Computed values

SiO2(101) (α-cristobalite, 4.9 single silanols/nm²), band of the Mo-O stretch of O bonded to Mo and Si (mixed with the Si-O stretch of O bonded to Mo and Si; one mode per cell) at the reacting site after the step O-MoCl4* + NH3 → O-MoCl3(NH2)* + HCl (earlier: MoCl5 binds at O-H and loses Cl as HCl), 1.6 nm² cell | rev-vdW-DF2 (remark: the product may have lower forms) | mean bond length ⟨r⟩ of the stretching bonds 1.816 Å
Si(100)-(2×1):H,OH (one of each per dimer, OH at the same end of every dimer in a row), band of the Mo-Cl stretch of Cl bonded to Mo (mixed with the skeletal bend at Mo bonded to Cl and three O; one mode per cell) at the reacting site after the step O-H* + MoO2Cl2 → O-MoO2Cl* + HCl, 1.2 nm² cell | rev-vdW-DF2 (remark: the product may have lower forms) | mean bond length ⟨r⟩ of the stretching bonds 2.273 Å
(0001) face of beta-Si3N4 carrying 6.0 NH2 sites and 6.0 NH sites per nm², band of the symmetric N-H stretch of hydrogen-bonded NH2 bonded to Si (one mode per cell) at the reacting site before the step N-MoF5* + NH3 → N-MoF4(NH2)* + HF (earlier: MoF6 binds at N-H and loses F as HF; one surface proton had also moved), 1.5 nm² cell | rev-vdW-DF2 | mean bond length ⟨r⟩ of the stretching bonds 1.023 Å
hydroxylated α-Al2O3(0001) surface with 15.3 bridging OH groups per nm², band of the O-H stretch of OH bonded to two Al (the lower in wavenumber of 2 such; 2 modes per cell) at the reacting site before the step O-H* + Hf(MeCp)2Me(OMe) → O-Hf(MeCp)2(OMe)* + CH4, 1.4 nm² cell | r²SCAN+rVV10 | mean bond length ⟨r⟩ of the stretching bonds 0.961 Å | bond-projected interatomic force constant in Cartesian coordinates 49.2 eV/Å²
otherwise hydrogen-covered germanium (110) face, band of the Ge-H stretch of GeH bonded to three Ge (one mode per cell) at the reacting site before the step AsH3(g) → AsH2* + H* (at two bonded surface atoms (bare Ge and bare Ge)), 1.4 nm² cell | r²SCAN+rVV10 | mean bond length ⟨r⟩ of the stretching bonds 1.550 Å | bond-projected interatomic force constant in Cartesian coordinates 14.3 eV/Å²
pristine Ru(0001), band of the antisymmetric Ru-N stretch of NH bonded to N and two Ru (mixed with the skeletal bend at NH bonded to N and two Ru; one mode per cell) at the reacting site after the step N2H4 → NHNH2* + H* (N2H4 dissociates at a bond to H), 1.0 nm² cell | DFT (PBEsol) (remark: the product may have lower forms) | mean bond length ⟨r⟩ of the stretching bonds 2.098 Å